Calculated properties

r2SCAN meta-GGA predicts that tetragonal (P42/nmc) HfO2 with Y on 6.25% of the cation sites and compensating vacancies on 1.56% of the O sites, with the dopants filling adjacent cation planes in turn, normal to the polar phase's b axis (stress-free, Hf30Y2O63 cell) (remark: not checked against measurements; the tetragonal cell is distorted, and is tetragonal only on average) has a calculated bandgap (counting any defect levels) of 4.81 eV.